Computed values

Compound & System & Functional & In-As bond length of the newly formed bond in the product [Å] & C-Ga bond length of the newly formed bond in the product [Å] \\
\hline
adsorbate-free GaAs(111)A in its (2×2) phase & reaction In(CH3)3(g) → In(CH3)2* + CH3* (dissociative adsorption; In(CH3)2 goes to the As atom and CH3 to the Ga atom) at two bonded surface atoms (bare Ga and bare As), 1.66 nm² cell & r2SCAN+rVV10 & 2.69 & 1.98 \\